Computed values

formula, space group, case, method, remark, result
TlNiInF6, P312, -, SCAN+rVV10, -, total magnetic moment per atom 0.22 μB per atom
Ba2 F6 Zn1, "I4/mmm, no. 139", biaxially strained by -1% in the (110) plane, r²SCAN, -, energy difference ΔE with respect to the unstrained lattice 1.159 meV per atom; average in-plane stress (tensile positive) -0.939 GPa
Co4 Ge4 Ta3, "Immm, no. 71", -, SevenNet-l3i5 (machine-learned potential), without LO-TO splitting, ω_max(Γ) 321 cm-1
Ca1 O6 Pd1 Se2, "C2/c, no. 15", -, r²SCAN, -, computed band gap 1.78 eV
Hf1 Mg1 N2, "P3m1, no. 156", biaxially strained by -1% in the (112̄0) plane, HSE, -, out-of-plane strain normal to (112̄0) 0.581 %
Al1 Co6 Ni1, "P4/mmm, no. 123", -, r2SCAN+rVV10, -, formation energy -0.09 eV atom⁻¹
C14H18Br2At2N2, P-1, +0.75% uniaxial strain along [100], PET-MAD-S 1.6 (machine-learned potential), -, energy difference ΔE with respect to the unstrained lattice 0.012 meV per atom; stress along the uniaxial loading direction (positive for tension) 0.030 GPa
Eu2SnSeTe2, Imm2, -, r²SCAN, -, largest local magnetic moment (spin contribution) 6.560 μ_B